Calculated properties

formula; space group; system; functional; remark; effective mass of electrons [m0]
rhombohedral Ag2TeI6; R-3; -; TASK; doubtful; 3.05
tetragonal CO2; P42/mnm; -; LDA; -; 0.84
cubic Xe; Im-3m; applied [001]–[110] shear of +1.2%; rVV10; -; 0.36
orthorhombic Ba2C3; Pnnm; -; PBEsol+D3; -; 0.89
monoclinic C7H3F2N; P21/m; pressure: 3 GPa; optB88-vdW; -; 2.09
tetragonal MgC2; P42/mnm; (110) biaxial strain, ε∥ = +1.5%, ε⊥ = 0; PBEsol; -; 0.43
monoclinic C6H4BBrO2; C2/c; (001) in-plane biaxial strain of -2.25%; TASK; -; 2.19
SrB2PtO6; R-3; -; HSE06; -; 1.88
triclinic C6H22Br4N2Sn; P-1; -; r2SCAN+D3(BJ); -; 0.97
triclinic HgGe2O5; P-1; -; PBEsol; -; 0.24
monoclinic Zn2CaRb2S4; C2/m; -; TASK; -; 0.54
monoclinic C5FeO5; C2/c; -; HISS; -; 3.35
C9H5F3MoO3; P1; at 2 GPa; LDA; doubtful; 8.75
cubic AlTlCs2Cl6; Fm-3m; (111) biaxial strain, ε∥ = +1.5%, ε⊥ = 0; HSE06; doubtful; 0.46
rhombohedral Li4BaSb2; R-3m; -; r2SCAN; -; 0.41
hexagonal SrSi4O9; P-6c2; -; LAK; -; 0.53
monoclinic FeCaSrN2; C2/m; -; r2SCAN; -; 1.13
In6GaAlN8; P3m1; -; rSCAN; -; 0.08
Mg2AlBiO6; R3; +1.6% biaxial strain in the (0001) plane, other dimensions held; r2SCAN; -; 0.42
monoclinic BiCo2AsS2; P21; in the Ir2BiAsS2 lattice; HSE06; -; 1.62
rhombohedral In2CdSiO6; R3; +4.5% axial strain in the [0001] direction; r2SCAN; -; 0.22
monoclinic AlScLu2O6; C2/m; +1.5% axial strain in the [010] direction; N12; -; 0.61
RbKCdO2; I4mm; +1.5% biaxial strain in the (001) plane; r2SCAN; -; 0.70
hexagonal AgCa2LiP2; P-6m2; -; r2SCAN; -; 0.45
triclinic C26H26Br2N2O3; P-1; -; r2SCAN+D3(BJ); doubtful; 6.08
tetragonal Cd2Pb3S5; I4/mmm; -; r2SCAN; -; 0.27
monoclinic BiRh2AsS2; P21; -; r2SCAN; -; 0.74
rhombohedral Y2Cd3O6; R3m; in the Mg3Y2O6 lattice; PBEsol; -; 0.25
monoclinic Ag2NaRbSe2; C2/m; -; HISS+SOC; -; 0.48
Sc3Y2Al2N7; R3m; -; r2SCAN+D3(BJ)-ATM; -; 0.31
monoclinic Hf2N2O; C2/m; -; r2SCAN; -; 1.53
zinc-blende BeS; F-43m; (111) biaxial strain, ε∥ = +1.5%, ε⊥ = 0; r2SCAN; -; 0.37